Simulation summary

With GGA-PBEsol, we obtain for AgAl (R-3m, rhombohedral) a N(E) within ~0.4 eV of E<sub>F</sub> of 0.279 states/eV per atom.
Calculations on the point defect Nb<sub>Ge</sub> (4-fold site) in Ge<sub>3</sub>N<sub>4</sub> (I4<sub>1</sub>/amd, tetragonal) (1 in 12) with TM (remark: doubtful: it includes the strain energy of another functional's geometry) yield a substitutional energy of -0.18 eV.
With r²SCAN, we obtain for a (100)-oriented surface of BaCaGe (Pnma, orthorhombic) (4.2 Å film) a VBM depth below vacuum of 2.33 eV.
Calculations on In<sub>4</sub>PAsBi<sub>2</sub> (Amm2, orthorhombic) with GGA-PBEsol yield a mean atomic volume of 32.0 Å^3/atom.